Formula, Space group, Functional, Result
YZn5Ga2, Immm, r2SCAN, mean net atomic charge of Y from Bader analysis 1.66 e; mean net atomic charge of Zn from Bader analysis -0.12 e; mean net atomic charge of Ga from Bader analysis -0.52 e
BaGa2SiS6, P1, r2SCAN, mean net atomic charge of Ba from Bader analysis 1.60 e; mean net atomic charge of Ga from Bader analysis 1.31 e; mean net atomic charge of Si from Bader analysis 2.70 e; mean net atomic charge of S from Bader analysis -1.15 e
Sr2FeTaO6, Fm-3m, r²SCAN+U, mean net atomic charge of Sr from Bader analysis 1.64 e; mean net atomic charge of Fe from Bader analysis 1.97 e; mean net atomic charge of Ta from Bader analysis 2.97 e; mean net atomic charge of O from Bader analysis -1.37 e
InBi (indium bismuthide), F-43m, r²SCAN+rVV10, mean net atomic charge of In from Bader analysis 0.42 e; mean net atomic charge of Bi from Bader analysis -0.42 e
Cs2KRhF6, Fm-3m, r2SCAN, mean net atomic charge of Cs from Bader analysis 0.92 e; mean net atomic charge of K from Bader analysis 0.89 e; mean net atomic charge of Rh from Bader analysis 1.65 e; mean net atomic charge of F from Bader analysis -0.73 e
ThSe3 (thorium triselenide), P21/m, r²SCAN+rVV10, mean net atomic charge of Th from Bader analysis 2.21 e; mean net atomic charge of Se from Bader analysis -0.74 e
RhCu8, I4/mmm, r2SCAN, mean net atomic charge of Rh from Bader analysis -0.42 e; mean net atomic charge of Cu from Bader analysis 0.05 e
Na2Ca3Br6Cl2, R-3m, r²SCAN+rVV10, mean net atomic charge of Na from Bader analysis 0.89 e; mean net atomic charge of Ca from Bader analysis 1.57 e; mean net atomic charge of Br from Bader analysis -0.81 e; mean net atomic charge of Cl from Bader analysis -0.81 e